[DFT (r2SCAN)] Al₂Er₃ [P4₂/mnm, No. 136]: non-4f contribution to the total magnetic moment = 0.00 μB per formula unit
[DFT (r2SCAN)] MnDyGe [Pnma, No. 62]: non-4f contribution to the total magnetic moment = 0.00 μB per formula unit